DFT-r2SCAN run on amorphous InGaZnO4 (cooled at 3 K/ps), Zn atom (bonded to 4 O at 1.96 to 2.00 Å), defect-free, quenched sample 1 (remark: such values missed their lab check; a learned potential made the glass) finished: C_Q(⁶⁷Zn) = 16.4 MHz, asymmetry η_Q of the quadrupole coupling tensor = 0.88